Simulation summary

Crystal, System, Method, Remark, Binding energy (positive if bound) relative to interstitial F 4.5 Å into the β-Ga2O3 (Fermi level at the VBM of β-Ga2O3) [eV], Binding energy (positive if bound) relative to interstitial F 4.5 Å into the β-Ga2O3 (Fermi level at mid-gap of β-Ga2O3) [eV]
V_O + F near the interface of amorphous Al2O3 on beta-Ga2O3(-201), 0.7 Å from interface 2 on the amorphous Al2O3 side, r²SCAN, one site in one model; a lower structure may be missing; not checked against measurements, 4.07, 4.07